Computed values

wurtzite aluminum arsenide(112̄0) slab, 12.1 Å thin film by RPBE (remark: doubtful: it includes the strain energy of another functional's geometry) => specific surface energy 0.58 J/m2
monoclinic SrCaNi₄As₄(0 1 0) slab [C2/m, #12], 6.1 Å thin film by DFT (PBEsol) => specific surface energy 1.11 J/m2
orthorhombic WMo(1 0 0) slab [Cmmm, #65], 6.3 Å thin film by DFT (PBEsol) => mean nearest-neighbour (NN) spacing 2.591 Å, film thickness (nucleus to nucleus) 4.402 Å, minimum nearest-neighbour distance 2.588 Å
rock-salt BaS [Fm-3m], (110) surface, 6.7 Å film by DFT (PBEsol) => specific surface energy 0.79 J/m2
tetragonal cadmium diphosphide (CdP₂) [I4₁22, #98] by PET-OMat-S+D3(BJ) (machine-learned potential) => bulk modulus B 48 GPa
triclinic Y₂TaNbO₇N [P1, #1], pair in the far arrangement by DFT (PBEsol) => theoretical max. energy gap near E_F 2.373 eV, theoretical highest occupied to lowest unoccupied eigenvalue gap 0.191 eV
NiAgIn4 [I422], (100) surface, 13.6 Å film by DFT (PBE) => N(E) within ~0.2 eV of E_F 0.485 states/eV per atom
monoclinic CuTe₂Cl [P2₁/c, #14], freestanding sheet, layer number N = 1 by PBE+D3(BJ) => conduction-band effective mass 1.57 mₑ
hexagonal WSeTe [P6₃mc, #186], freestanding sheet, layer count 2 by HSE06@PBE => theoretical lowest direct bandgap 1.266 eV
CoFe, (001) film, about 8 Å thick ({110} on the underlying cubic axes) by r2SCAN meta-GGA => workfunction 4.92 eV
rhombohedral InGaSSe [R3m, #160], freestanding sheet, layer count 3 by PET-OMAD-S+D3(BJ) (machine-learned potential) => energy of cleavage 0.47 J/m2
W₂MoS₄Se₂, substitutional antimony on the selenium site (Sb_Se) (next to 2 Mo and 1 W) in a sheet, 1 out of 6 by DFT-LDA (remark: doubtful) => workfunction 5.94 eV
orthorhombic In₂GaP₂As(0 1 0) slab [Imm2, #44], 12.3 Å thin film by HSE06@PBE => theoretical lowest direct bandgap 1.512 eV
orthorhombic bismuth(III) selenide (Bi₂Se₃) [Pnma, #62], (1 0 0) facet, 5.8 Å thin film by r²SCAN+rVV10 (remark: doubtful: it includes the strain energy of another functional's geometry) => specific surface energy 0.23 J/m2
tetragonal lutetium nickel borocarbide (LuNi₂B₂C) [I4/mmm, #139], (1 0 0) facet, 5.1 Å thin film by DFT (PBEsol) => workfunction 4.34 eV
tetragonal Y₂ScInN₄ [I4/mmm, #139], neutral indium monovacancy (V_In), pure-element reservoirs, 32-atom supercell by MACE-MPA-0 (machine-learned potential) => E_f 3.16 eV